DFT results

Calculations on the monoanion [Ni(SO₄)(OH)(H₂O)₄]⁻ in water solution (octahedral, triplet, ligand bound by 1 sulfuryl O; ligand, in any protonation state: sulfate) with ωB97M-V/SMD//B3LYP-D4 with no outer waters yield a Wiberg bond order from Ni to the ligand's sulfuryl O of 0.17, a Wiberg bond order from Ni to hydroxide of 0.26, a lowest Wiberg bond order from Ni to water of 0.13 and a highest Wiberg bond order from Ni to water of 0.16. Calculations on the aqueous species Ni(SO₄)₂(H₂O)₄²⁻ (octahedral, triplet, ligand bound by 2 sulfuryl O; ligand, in any protonation state: sulfate) with ωB97M-V/SMD//B3LYP-D4 with no outer waters yield a Wiberg bond order from Ni to the ligand's sulfuryl O of 0.18 and a Wiberg bond order from Ni to water of 0.16.